Computed values

| Crystal | Symmetry | Theory | Total magnetic moment per atom [μB/atom] |
|---|---|---|---|
| wayneburnhamite (Ca$_2$Pb$_3$Si$_3$O$_{11}$) | - | r²SCAN+rVV10 | 0.0 |
| trigonal CaThF$_6$ | P321 | r²SCAN+U | 0.0 |